First-principles data

When Cs2ZnSbH (P2_1/m, monoclinic) is calculated with GGA-PBEsol, the ⟨dNN⟩ for Zn is 1.681 Å.